In the lab, Zn (P63/mmc) shows a longitudinal speed of sound of 4.21 km/s (298 K), a transverse speed of sound of 2421 m/s, or 2.421 km/s (293 K, rolled) and a Debye temperature of 310 K (calorimetric, low-temperature limit). With rVV10, we obtain for hcp Zn a longitudinal speed of sound of 3.77 km/s, a transverse speed of sound of 2.16 km/s and a Debye temperature of 263 K.
Experimentally, Pd (Fm-3m) has a longitudinal speed of sound of 4540 m/s (fcc, 293 K), a transverse speed of sound of 1.9 km/s (fcc) and a Debye temperature of 274 K (fcc). Calculations on Pd (Fm-3m, no. 225) with LAK yield a longitudinal speed of sound of 4.07 km/s, a transverse speed of sound of 1.89 km/s and a Debye temperature of 248 K.
With vdW-DF3-opt2, we obtain for intermetallic LiIn (Fd-3m, no. 227) a longitudinal speed of sound of 3.09 km/s, a transverse speed of sound of 1.39 km/s and a Debye temperature of 145 K.
In experiments on LiH (Fm-3m), the longitudinal speed of sound is 10.15 km/s (polycrystal, 298 K, 7Li isotope, Voigt average of single-crystal constants, ultrasound), the transverse speed of sound is 7.18 km/s (polycrystal, 298 K, 6Li isotope, ultrasound) and the Debye temperature is 1190 K (calorimetric, 7LiH, low-temperature value). With revPBE+D3, we obtain for LiH (Fm-3m) a longitudinal speed of sound of 11.2 km/s, a transverse speed of sound of 7.78 km/s and a Debye temperature of 1325 K.